Compound, Functional, Remark, Result
"H-transfer step from adsorbed CNC(CH3)NC to the Rh(111) surface, CNC(CH3)NC* → CNC(CH2)NC* + H*", RPBE//rev-vdW-DF2, -, transition-state energy relative to the adsorbed reactant 1.97 eV
"H loss from cyclo[C(CHCH2)CHCHCHCHCH]* to the surface, giving cyclo[C(CHCH)CHCHCHCHCH]* + H*, on Ru(10-11)", optB88-vdW//rev-vdW-DF2, the same calculation in rev-vdW-DF2 missed its lab check, "transition-state energy relative to the adsorbed reactant 0.46 eV; transition-state level on the energy profile, with the gas-phase reactant as zero -3.29 eV"
CCHCHCHCHC* → CHCHCHCHC* + C* on Ir(111), r2SCAN+rVV10//rev-vdW-DF2, the same calculation in rev-vdW-DF2 missed its lab check, transition-state energy relative to the adsorbed reactant 2.11 eV
the reaction MoOCl4* → MoCl4* + O* on Mo(110), optB88-vdW//rev-vdW-DF2, the same calculation in rev-vdW-DF2 missed its lab check; the saddle has no imaginary mode on a rigid slab; it probably has a faster way to split; further bonds break past the saddle, "transition-state energy relative to the adsorbed reactant 0.12 eV; transition-state level on the energy profile, with the gas-phase reactant as zero -5.86 eV"
elementary step Mo(NH2)Cl5* → Mo(NH)Cl5* + H* on β-Mo2N(001) (Mo/N termination), optB88-vdW//rev-vdW-DF2, the same calculation in rev-vdW-DF2 missed its lab check, transition-state energy relative to the adsorbed reactant 1.38 eV